| Compound | Symmetry | System | Method | Lattice constant a [Å] | Lattice constant b [Å] | Lattice constant c [Å] | Mean distance from the doped site to its 6 nearest neighbours [Å] | Change in volume per atom [%] |
|---|---|---|---|---|---|---|---|---|
| Na₅NpO₆ | No. 12 | Sr_Na (site 3 of 3), site fraction 1/15 | GGA-PBEsol | 5.892 | 10.09 | 5.770 | 2.435 | 3.183 |